DFT results

1. Cs2RuF2I2Br2 in Fmmm: HSE06 energy of formation -1.56 eV/atom
2. trigonal Al2Ga3Y (10-10) surface in P-3m1, 15.7-Å-thick slab: r²SCAN+SOC (remark: doubtful: it includes the strain energy of another functional's geometry) surface energy 0.99 J/m2
3. triclinic ordered W2O3I2.5Br1.5 in P1: r²SCAN+rVV10 mean distance from Br to its nearest neighbour 2.572 Å
4. hexagonal PtCaP in P63/mmc: SevenNet-l3i5 (machine-learned potential) energy of formation -1.12 eV/atom
5. rock-salt InAs in Fm-3m: HISS density of states within about 0.4 eV of the Fermi level 0.452 states/eV per atom
6. orthorhombic Bi2SSe2 (001) surface in Pnma, 5.8-Å-thick slab: HISS (remark: doubtful: it includes the strain energy of another functional's geometry) surface energy 0.32 J/m2
7. trigonal Bi3Pt2Te in P-3, Sb atom occupying a Bi lattice site (Sb_Bi), 1 of 18 replaced: r2SCAN density of states within about 0.4 eV of the Fermi level 0.440 states/eV per atom
8. UNI in P4/nmm: PET-OMat-S (machine-learned potential) (remark: doubtful: it includes the strain energy of another functional's geometry) energy of formation -1.42 eV/atom
9. Cs2ReFBr5 in I4mm, neutral Br vacancy (site 1 of 2), 36-atom cell: HSE06 (remark: not the ground state; doubtful) theoretical widest gap near the Fermi level 1.514 eV
10. eulytite (Bi4Si3O12), Zr atom occupying a Bi lattice site (Zr_Bi), 1 of 8 replaced: optPBE-vdW net spin moment of the cell 0.997 μB, largest spin moment on one atom 0.505 μB
11. triclinic VS2N3Cl2 in P-1, neutral N vacancy (Vac_N) (next to 1 S and 1 V), supercell size: 32 atoms: LDA net spin moment of the cell 1 μB, largest spin moment on one atom 0.698 μB
12. Pb4SnS3Se2 in Imm2: HSE06 theoretical band gap 0.54 eV
13. trigonal PtRu2Sc3 in P-3m1: HSEsol density of states within about 0.4 eV of the Fermi level 0.333 states/eV per atom
14. monoclinic Ca2Sr5 in C2/m: r2SCAN lattice constant a 13.32 Å, lattice constant b 5.932 Å, lattice constant c 9.416 Å
15. alpha-RuP4 in P21/c, (010) surface, 4.7 Å film: HSEsol electron affinity 4.82 eV
16. tetragonal Rh4YB4 in P42/nmc, Al atom occupying a B lattice site (Al_B), 1 of 16 replaced: HSE06 density of states within about 0.4 eV of the Fermi level 0.293 states/eV per atom
17. tetragonal CuAu2Sc3 (101) surface in P4/mmm, 6.3-Å-thick slab: r2SCAN work function 3.42 eV
18. orthorhombic Zn3AgBa2Sb4 in C222, In atom occupying a Zn lattice site (In_Zn) (4-fold site), 1 of 9 replaced: PBEsol lattice constant a 7.058 Å, lattice constant b 7.139 Å, lattice constant c 10.37 Å, mean distance from the doped site to its 4 nearest neighbours 3.054 Å, change in volume per atom 1.898 %
19. AgAlS2 in P3m1, Se substituting for S (4-fold site), 25% Se: r²SCAN+rVV10 theoretical widest gap near the Fermi level 1.718 eV, theoretical gap between filled and empty levels 1.718 eV; vs experimental value: undoped AgAlS2 (chalcopyrite, I-42d): band gap 3.13 eV
20. ZrTaSi in I4/mmm, (001) surface, 21.9 Å film: r2SCAN density of states within about 0.2 eV of the Fermi level 0.554 states/eV per atom
21. rhombohedral Al2WTi4C3 in R3m, neutral antisite W on the Ti sublattice (W_Ti) (site 3 of 4), 40-atom supercell, referenced to the pure elements: HSE06 (remark: doubtful: it includes the strain energy of another functional's geometry) defect formation energy 1.15 eV
22. Ag3PS4 in Pmn21, Bi substituting for P, 1 in 4: r2SCAN substitution energy 1.72 eV
23. hexagonal Fe (11-20) surface in P6/mmm, 3.8-Å-thick slab: PBEsol net moment 2.60 μB/atom
24. Hf6AlInP2 in Amm2: r2SCAN energy of formation -0.70 eV/atom